Within r2SCAN+rVV10, HgBeTe2 in P-4m2 is found to have a crystal density of 6.87 g/cm³ and a cohesive energy per atom of 2.67 eV/atom. Within r2SCAN meta-GGA, TiPdGe in No. 216 is found to have a crystal density of 7.28 g/cm³, a signed distance to the hull of all other phases (positive above) of 64 meV/atom and a cohesive energy per atom of 4.89 eV/atom. Ti5CuAu2 in No. 123 was studied in r2SCAN meta-GGA (remark: the magnetic order is undecided), where its total magnetic moment per atom equals 0.00 μB/atom. K3Zn4InF12 in No. 229 was studied in r2SCAN+rVV10, where its total magnetic moment per atom equals 0.00 μB/atom. Zn2AuRe2SbO14 in No. 163 was studied in HSE06 hybrid DFT, where its calculated E_g equals 3.30 eV. Within a learned potential, on a structure that the potential relaxed and DFT didn't, MoBe2B2 in No. 164 is found to have a volume after relaxation with a machine-learning interatomic potential instead of DFT of 9.05 Å3/atom, a ΔE_f with both energy and relaxation from an ML potential instead of DFT of -0.083 eV/atom and an energy relative to competing phases from a machine-learning potential, on a geometry optimized with the potential but not with DFT of 183 meV/atom. The (310) surface of LiRh8CuIn10 in P4/m was studied in r2SCAN+rVV10, where its surface energy σ equals 1.28 J/m². Within r2SCAN+rVV10, BaTe in Pm-3m is found to have a G-modulus of 19 GPa and a Young's modulus of 48 GPa. Within r2SCAN+D4, r-boron nitride in No. 160 is found to have a crystal density of 2.32 g/cm³ and a signed distance to the hull of all other phases (positive above) of -1227 meV/atom. In the lab, it shows a density of 2.25 g/cm³ (rhombohedral). Ca3MnN3 in Cmcm was studied in HSE06 hybrid DFT, where its calculated direct gap E_g^dir equals 1.77 eV. Within r2SCAN meta-GGA, the (0001) surface of Hf6Pb3C4 in No. 194 is found to have an electron work function of 4.82 eV. Bi2HgO2S2 in No. 115 was studied in r2SCAN meta-GGA, where its ΔE_f equals -0.80 eV/atom. ordered Ga0.5Al1.5Te3 in No. 1 was studied in HSE06 hybrid DFT, where its calculated direct gap E_g^dir equals 1.82 eV and its calculated band gap including spin-orbit coupling equals 1.48 eV. Within r2SCAN meta-GGA, TiMnSi in No. 62 is found to have a G-modulus of 99 GPa and a Young's modulus of 237 GPa. Within an optimally tuned hybrid (PBE-based), Zn9Ge8Ta2O30 in No. 148 is found to have an optimally tuned α_SR of 26.0 % and a second central moment of the Wannier function used in the tuning procedure of 0.99 Å². Within r2SCAN meta-GGA, ordered BaSn0.5Ge0.5O3 in No. 225 is found to have a bulk modulus K of 167 GPa. Within r2SCAN+rVV10, KSnCl3 in P212121 is found to have a bulk modulus K of 16 GPa. Within r2SCAN meta-GGA, Au2As3 in No. 12 is found to have a crystal density of 9.13 g/cm³, a signed distance to the hull of all other phases (positive above) of -14 meV/atom and a cohesive energy per atom of 3.14 eV/atom. YPtAsO6 in No. 163 was studied in r2SCAN meta-GGA, where its atomic volume equals 11.8 Å3/atom. Within HSE06 hybrid DFT, rhombohedral barium bismuth oxide is found to have a calculated direct gap E_g^dir of 1.82 eV. Within r2SCAN+U, FeTaO4 in C2/m is found to have a G-modulus of 65 GPa and a Young's modulus of 175 GPa. Cu9Al in No. 57 was studied in DFT (PBEsol), where its crystal density equals 8.51 g/cm³, its signed distance to the hull of all other phases (positive above) equals 66 meV/atom and its DOS(E_F) equals 0.30 per eV per atom. Pt6InGa5 in No. 189 was studied in r2SCAN meta-GGA, where its ΔE_f equals -0.69 eV/atom. cubic aluminium nitride in No. 216 was studied in r2SCAN meta-GGA, where its bulk modulus K equals 212 GPa. When AlN (wurtzite, P63mc) is measured, the bulk modulus is 208 GPa.